Calculated properties

* WMo2O6 in P42/mnm: r2SCAN+U and PBEsol+U static relative permittivity 18.0
* Ba3Mo2O9 in R-3c, at 300 K: r2SCAN median phonon MFP for thermal transport 6.1 nm, v_median of heat-carrying phonons 2.3 km/s, median relaxation time τ of the heat carriers 2.8 ps
* ordered Ba0.2Ca0.8Se in C2/m, holes: HSE06 with spin–orbit coupling Seebeck coefficient S at T = 900 K and doping concentration 1e+18 cm⁻³ 638 μV/K, Seebeck coefficient S at T = 900 K and doping concentration 1e+19 cm⁻³ 440 μV/K, Seebeck coefficient S at T = 900 K and doping concentration 1e+20 cm⁻³ 248 μV/K, Seebeck coefficient S at T = 900 K and doping concentration 1e+21 cm⁻³ 93 μV/K
* calcium monophosphide in P-62m: r2SCAN with spin–orbit coupling (remark: The undoped crystal's own electrons and holes change the coefficient by 10 μV/K or more up to 10¹⁸ per cm³ at 600 K and up to 10¹⁹ at 900 K, and the second set's often at heavier doping and lower temperature too. Those values, of which some even have their sign reversed, hang on the gap, and on giving electrons and holes the same relaxation time. r2SCAN usually makes a gap too narrow. HSE06 gives these bands a gap of 0.97 eV) intrinsic carrier density at 300 K 1.7e+14 cm⁻³, intrinsic carrier density at 600 K 1.9e+17 cm⁻³, intrinsic carrier density at 900 K 2.9e+18 cm⁻³
* K2Ni(H2P2O7)2·2H2O in P-1: HSE06 high-frequency dielectric constant 2.28, refractive index n 1.51, linear birefringence 0.037, sub-bandgap reflectance 0.041, electronic polarizability αe 25.2 Å³ per formula unit
* Na2PtO2 in Immm, holes: r2SCAN with spin–orbit coupling Seebeck coefficient S at T = 600 K and doping concentration 1e+18 cm⁻³ 850 μV/K, Seebeck coefficient S at T = 600 K and doping concentration 1e+19 cm⁻³ 652 μV/K, Seebeck coefficient S at T = 600 K and doping concentration 1e+20 cm⁻³ 453 μV/K, Seebeck coefficient S at T = 600 K and doping concentration 1e+21 cm⁻³ 256 μV/K
* Sr2Pt3O8 in R-3m: r2SCAN volume per atom 14.3 Å3/atom
* La4SbTe2Se in P2/m, at 300 K: r2SCAN+rVV10 median phonon MFP for thermal transport 60 nm, v_median of heat-carrying phonons 2.2 km/s, median relaxation time τ of the heat carriers 25 ps